First-principles data

rhombohedral Co4Ge3Si in R3 was studied in DFT (PBE) (remark: doubtful), where its GH equals 83.77 GPa, its isotropic Young's modulus in the Voigt–Reuss–Hill (VRH) scheme equals 215.4 GPa, its Poisson's ratio (Hill) equals 0.286, its aggregate compressional wave velocity VP equals 5.801 km/s, its shear sound speed (polycrystalline) equals 3.178 km/s and its elastic-constant Debye temperature TD equals 460.1 K.
Within PET-MAD-S 1.6 (machine-learned potential), a neutral In-on-Ga antisite defect (InGa) in trigonal As2GaIn2N in P3m1 (24-atom cell, from the pure elements) is found to have a ΔEf of 0.70 eV.
Within SevenNet-l3i5+D3(BJ) (machine-learned potential), orthorhombic Al2InO6Y in Imm2 is found to have a mean atomic volume of 10.2 Å³/atom.
cubic ReO3 in Pm-3m was studied in DFT (LDA), where its DOS within ~0.4 eV of EF equals 0.205 states/eV per atom.
the trigonal AsGaInN (11-20) surface in P3m1 (7.6 Å film) was studied in DFT (PBE), where its E_vac − E_CBM equals 4.56 eV.
monoclinic NSSe2Tl3 in Cm was studied in DFT (LDA) (remark: doubtful: it relaxed to a cell whose proportions differ from the given one's by over 8%), where its mean atomic volume equals 23.0 Å³/atom.
monoclinic Co2NiRuSi8 in Cm was studied in DFT (r2SCAN), where its mean atomic volume equals 13.3 Å³/atom.
Within DFT (PBE), the monoclinic GeN2OSi (010) surface in Cm (6.0 Å film) is found to have an E_vac − E_CBM of 4.87 eV.
Within DFT (r2SCAN), a neutral missing N atom (VN) (site 2 of 8) in monoclinic Ge5N8Si in Pm (28-atom cell, from the pure elements) (remark: doubtful: it includes the strain energy of another functional's geometry) is found to have a ΔEf of 3.98 eV.
A two-dimensional crystal of MoSe4W was studied in DFT (PBEsol), where its valence band maximum below the vacuum level equals 5.26 eV.
Within DFT (PBE), the hexagonal C2MoTa (11-20) surface in P-6m2 (8.9 Å film) is found to have a DOS within ~0.2 eV of EF of 0.549 states/eV per atom.
Within DFT (PBEsol), a Sn substitutional on As (SnAs) in tetragonal AsRbSe2Sr3 in P4/mmm (1 in 4) is found to have a DOS within ~0.4 eV of EF of 0.331 states/eV per atom.